- Immm CsS(011) on P63/mmc InGaO3(0001): r2SCAN+rVV10 with HSE06 band edges band offset VBM(film) − VBM(substrate) 3.34 eV, band offset CBM(film) − CBM(substrate) 2.74 eV
- bilayer AgInP2Se6: r2SCAN+rVV10 (remark: this method failed a lab check: work of separation) work of adhesion 0.265 J/m^2
- ZrCuGeSi [#129], (113) slab: r²SCAN vacuum work function 4.07 eV
- Fm3̄m Al(110)/I4̄2d ZnSiAs₂(110) junction: r2SCAN+rVV10 (remark: this method failed a lab check: work of separation) interfacial work of separation 1.17 J/m^2
- ZrZn₂Sn [#131]: r²SCAN volume per atom 18.1 Å3/atom
- KTaO3–PbGe0.25Hf0.75O3 heterointerface, pseudomorphic on PbGe0.25Hf0.75O3(001): a dielectric-dependent hybrid + SOC (remark: this method failed a lab check: barrier for electrons) band offset CBM(second layer) − CBM(first layer) 0.329 eV
- I4/mmm MoSi₂(001)/F4̄3m YPtSb(110) junction: r2SCAN+rVV10 shortest nearest-neighbour distance across the interface 2.31 angstrom, interfacial dipole 0.861 eV
- P21/m ZrTe3(10-1) on Fm-3m CaF2(110): r2SCAN+rVV10 with HSE06 band edges (remark: this method failed a lab check: a barrier's change between two metals on one substrate) Schottky barrier height for electrons 4.97 eV, Schottky barrier height for holes 4.52 eV
- I4/mmm SnF4(001) on F-43m InP(110), fit 2: r2SCAN+rVV10 with HSE06 band edges band offset VBM(film) − VBM(substrate) -5.28 eV, band offset CBM(film) − CBM(substrate) -1.12 eV
- Rh on BP(001): r2SCAN with HSE06 band edges (remark: this method failed a lab check: a barrier's change between two contacts on one III–V crystal; this method failed a lab check: a barrier's change between two nitrides or other such compounds on Si or Ge) Schottky barrier height for electrons 1.36 eV, Schottky barrier height for holes 0.586 eV
- Bi(0001) on HfC(001) (rock salt structure): r2SCAN+rVV10 interfacial work of separation 0.650 J/m^2, work of adhesion (capped at twice the metal surface energy) 0.622 J/m^2, equilibrium wetting angle θeq 0 degrees, interfacial separation 2.81 angstrom
- Pm3̄m BaSnO₃(100)/F4̄3m GaAs(100) junction, coincidence cell 2: r2SCAN+rVV10 interfacial work of separation 1.38 J/m^2, shortest nearest-neighbour distance across the interface 1.87 angstrom, interfacial dipole 0.168 eV
- ZnTe₀.₆₈₇₅S₀.₃₁₂₅–Hg₀.₁₂₅Cd₀.₈₇₅S₀.₉₃₇₅Se₀.₀₆₂₅ heterointerface, pseudomorphic on GaAs(001): HSE06 + SOC band offset CBM(second layer) − CBM(first layer) -1.29 eV, band offset VBM(first layer) − VBM(second layer) 1.32 eV, computed band gap Eg of the first layer 1.68 eV, computed band gap Eg of the second layer 1.71 eV
- a-ZrO₂–Al₃Be interface: r²SCAN (remark: a learned potential made the glass) work function Φ of the detached electrode 4.15 eV, unrelaxed W_sep 2.37 J/m^2
- film of Sb(0001) on InTaO₄(010) (wolframite type): r2SCAN+rVV10 (remark: this method failed a lab check: a work of adhesion's change between two substrates) interfacial work of separation 0.490 J/m^2, work of adhesion (capped at twice the metal surface energy) 0.490 J/m^2, equilibrium wetting angle θeq 51.0 degrees
- R3̄m RbHoO₂(0001)/P6₃/mmc BN(0001) junction: r2SCAN+rVV10 with HSE06 band edges (remark: 4f levels left out) band offset VBM(film) − VBM(substrate) 4.51 eV, band offset CBM(film) − CBM(substrate) 4.05 eV